Task: estimate the PBE0 result for In₂Ga₃P₄Sb in R3m, #160 (biaxial ε∥ = +1.6%, (0001) plane).
Answer: atomic volume 24.7 Å^3/atom

Q: What does DFT (r2SCAN) give for Ta₄Pd₅Pt in Cmmm, #65?
A: The average distance d_avg from Pt to the 12 nearest atoms is 2.837 angstrom.

Q: What does vdW-DF-cx give for Ba₂AuCu in Fm-3m, #225 (remark: without LO-TO splitting)?
A: The highest optical phonon frequency at Γ is 103 cm⁻¹.

Task: estimate the hybrid DFT (HSE06) result for MgHgSe2 in I-42d (+2% uniaxial strain along [001]) (remark: without LO-TO splitting).
Answer: highest optical phonon frequency at Γ 287 cm⁻¹

Task: estimate the DFT-PBEsol result for Mg₂ThS₄ in Cmmm, #65.
Answer: transverse wave speed cT in a polycrystalline solid 2.482 km s⁻¹ and Debye temperature from elastic wave velocities 292.5 K

Q: What does vdW-DF2 give for ZrSe₂I₂ in C2/m, #12 (biaxial ε∥ = +2%, (001) plane)?
A: The computed direct gap Eg,dir is 1.170 eV.

Task: estimate the DFT-PBEsol result for CdZr₂N in R-3m, #166.
Answer: elastic stiffness c13 85.78 GPa, elastic stiffness c33 210.8 GPa, elastic stiffness c44 61.64 GPa, unscreened plasma energy averaged over polarisation directions 3.944 eV, Drude plasma frequency for light polarized in the basal plane 4.126 eV and intraband plasma frequency ωp (E ∥ c) 3.550 eV

Task: estimate the WC result for zirconium germanate in Cmmm, #65 (biaxial ε∥ = +3%, (001) plane).
Answer: energy relative to the unstrained structure 21.48 meV atom⁻¹ and average in-plane normal stress (+ tensile, − compressive) 10.01 GPa